TM run on Sc4GaAlN6 in Amm2, orthorhombic finished: calculated bandgap = 0.6 eV
HSE run on Zn7Se6Te in R3m, rhombohedral finished: calculated bandgap = 1.4 eV
DD-r²SCANH run on CsRbSn2O3 in R-3m, at 3 GPa finished: calculated bandgap = 2.1 eV
GGA-PBEsol run on ordered Hf0.75Ti0.25Ir in Imm2, orthorhombic, ε_biax = -1% in the (100) plane finished: calculated bandgap = 0.0 eV
optB86b-vdW run on TiAgZnCd in P4mm finished: calculated bandgap = 0.0 eV
HSE run on In3Al2SbSe6 in C2/m, monoclinic finished: calculated bandgap = 0.3 eV
GW (G0W0 from HSE06) run on SnSi5 in I-4m2, tetragonal, +3% axial strain along [001] at fixed cross-section finished: calculated bandgap = 0.9 eV
HSE run on SnGe4Si in Imm2, at 3 GPa finished: calculated bandgap = 0.7 eV
HISS run on ordered Ba0.25Sr0.75O in Pm-3m, cubic finished: calculated bandgap = 4.6 eV
rMGGAC run on Pb6CdSe7 in I4/mmm, tetragonal finished: calculated bandgap = 1.0 eV
PBEsol+D3(BJ) run on SnSiO4 in P1 finished: calculated bandgap = 3.2 eV
HSE run on ordered Mg0.5Cd0.25Zn0.25O in P4mm, tetragonal, ε_biax = -4.5% in the (001) plane finished: calculated bandgap = 1.7 eV
HSE run on chalcopyrite CuGaTe2, -0.75% axial strain in the [001] direction finished: calculated bandgap = 1.3 eV [observed: unstrained CuGaTe2 (chalcopyrite, I-42d): band gap 1.23 eV]
evGW@r²SCAN run on InSbSe3 in Cmc21, orthorhombic, -1.5% axial strain in the [100] direction finished: calculated bandgap = 0.8 eV [observed: unstrained InSbSe3 (α, orthorhombic): band gap 1.1 eV]
TPSS run on ordered Ba0.25Ca0.75HN in I4mm, tetragonal finished: calculated bandgap = 1.8 eV
HSE run on ordered Mn2Ga0.5Al0.5 in Cmmm, orthorhombic, ε_biax = -1.2% in the (001) plane finished: calculated bandgap = 0.0 eV